Computed values

Compound & Symmetry & Case & Functional & Remark & Result \\
\hline
tetragonal Li2BeCl4 & I-4 & - & HSE06 hybrid DFT & - & calculated band gap 7.51 eV \\
tetragonal CaSmCoO4 & I4mm & - & r2SCAN meta-GGA & 4f moments left out & magnetic moment per atom 0.00 μB/atom \\
rhombohedral germanium selenide & - & - & r2SCAN+rVV10 & - & max(m_e*, m_h*) over all directions 0.34 m₀ \\
double perovskite Ba2LuSbO6 & - & start: r²SCAN & GW (G0W0 from r2SCAN) & - & calculated band gap 6.01 eV \\
cubic Zr4N3H & Pm-3m & - & PBEsol with the coupling to phonons & - & electronic heat capacity coefficient γ_el 14.46 mJ/(mol K²) \\
hexagonal cesium lead bromide & P6_3/mmc & - & HSE06 hybrid DFT & - & calculated smallest direct gap 3.77 eV \\
monoclinic Na3Cu4Se4 & C2/m & - & r2SCAN+rVV10 & - & heat of formation -0.68 eV per atom \\
monoclinic KPbHS2 & Cm & - & r2SCAN+rVV10 & - & heat of formation -0.79 eV per atom \\
cubic RbSb(BF4)F3 & P2_13 & - & r2SCAN meta-GGA & - & crystallographic density D_x 3.51 g/cm3; decomposition energy (negative if stable) 17 meV/atom; cohesive energy 4.49 eV per atom \\
cubic Na2Pb2O3 & I2_13 & - & HSE06 hybrid DFT & - & calculated band gap 1.66 eV \\
tetragonal Li2MgPb3 & P4/mmm & - & DFT (PBEsol) & - & heat of formation -0.23 eV per atom \\
tetragonal Rb2LiTeI & P4/nmm & temperature: 300 & Boltzmann equation in PET-MAD, on a structure that the potential relaxed and DFT didn't & - & proportion of lattice thermal conductivity due to interband phonon tunnelling at 300 K (Boltzmann transport, machine-learned interatomic potential) 13 %; fraction of the scattering of heat-carrying phonons arising from four-phonon (4ph) processes at 300 K in a Boltzmann transport calculation with a machine learning interatomic potential (MLIP) 18 %; phonon mean-free-path at a normalised accumulated thermal conductivity of 0.5 at 300 K (Peierls–Boltzmann equation, ML interatomic potential) 6.8 nm \\